Calculated properties

B3LYP-D4/C-PCM with no outer waters run on [MoO2(OH)(H2O)3]+ in water, six-coordinate, distorted octahedral, singlet spin state finished: r(Mo-oxo) = 1.693 Å, length of the Mo–O(H) bond = 1.879 Å, min. Mo–water bond length = 2.191 Å, d_max(Mo–OH2) = 2.300 Å